First-principles data

Compound	Space group	Theory	Result
Ti2Nb6Ru	C2/m	DFT (r2SCAN)	mean Bader basin volume (Ti) 11.6 Å³; mean Bader basin volume (Nb) 18.2 Å³; mean Bader basin volume (Ru) 22.2 Å³
Pr3Si2O8Cl	C2/c	DFT (r2SCAN)	mean Bader basin volume (Pr) 17.0 Å³; mean Bader basin volume (Si) 2.7 Å³; mean Bader basin volume (O) 14.5 Å³; mean Bader basin volume (Cl) 29.3 Å³
CoNi$_7$	Fm$\bar{3}$m, no. 225	DFT (r2SCAN)	mean Bader basin volume (Co) 10.3 Å³; mean Bader basin volume (Ni) 10.6 Å³
Li$_8$Hg$_3$	R$\bar{3}$m, no. 166	DFT (r2SCAN)	mean Bader basin volume (Li) 4.0 Å³; mean Bader basin volume (Hg) 52.5 Å³
Yb4Ni2C5	Pmm2	DFT (r2SCAN)	mean Bader basin volume (Yb) 14.3 Å³; mean Bader basin volume (Ni) 14.0 Å³; mean Bader basin volume (C) 13.3 Å³
Ni$_5$Ir	P$\bar{6}$2m, no. 189	DFT (r2SCAN)	mean Bader basin volume (Ni) 10.3 Å³; mean Bader basin volume (Ir) 16.0 Å³
Hf$_3$C$_2$As	P6$_3$/mmc, no. 194	DFT (r2SCAN)	mean Bader basin volume (Hf) 12.0 Å³; mean Bader basin volume (C) 14.6 Å³; mean Bader basin volume (As) 22.6 Å³
Sr$_2$UVS$_6$	P$\bar{1}$, no. 2	DFT (r2SCAN)	mean Bader basin volume (Sr) 19.8 Å³; mean Bader basin volume (U) 18.0 Å³; mean Bader basin volume (V) 9.7 Å³; mean Bader basin volume (S) 28.0 Å³
HfPd6Au	P4/mmm	DFT (r2SCAN)	mean Bader basin volume (Hf) 12.3 Å³; mean Bader basin volume (Pd) 16.0 Å³; mean Bader basin volume (Au) 17.5 Å³
CsBaAs$_3$	C2/m, no. 12	r2SCAN+rVV10	mean Bader basin volume (Cs) 40.4 Å³; mean Bader basin volume (Ba) 28.9 Å³; mean Bader basin volume (As) 34.9 Å³
Cu$_2$Au$_2$Se$_7$	P$\bar{1}$, no. 2	r2SCAN+rVV10	mean Bader basin volume (Cu) 16.9 Å³; mean Bader basin volume (Au) 24.7 Å³; mean Bader basin volume (Se) 27.7 Å³
Sn3SeS2	Immm	r2SCAN+rVV10	mean Bader basin volume (Sn) 22.5 Å³; mean Bader basin volume (Se) 29.3 Å³; mean Bader basin volume (S) 26.6 Å³